{"formula": "freestanding Hf₀.₅Zr₀.₅O₂ membrane with (111) faces and 3 cation layers, derived from the monoclinic P21/c polymorph", "case": "alternating planes of hafnium and zirconium, lateral lattice allowed to relax, areas as originally cut, pristine surfaces", "xc": "r²SCAN+rVV10", "remark": "not checked against measurements", "effective coordination number in cation layer 1 (counted from the surface, mean of both faces)": 5.6, "effective coordination number in cation layer 2 (counted from the surface, mean of both faces)": 6.6}
{"formula": "T-phase (P42/nmc) HfO₂ (112) film with 4 layers of metal ions and vacuum on both sides", "case": "indices in the a, b, c = 3.6, 3.6, 5.2 Å setting, adsorbate-free", "xc": "r²SCAN+rVV10", "remark": "not checked against measurements; the film left that phase as it relaxed, and what it became depends on the search", "effective coordination number in cation layer 1 (counted from the surface, mean of both faces)": 5.6, "effective coordination number in cation layer 2 (counted from the surface, mean of both faces)": 6.4}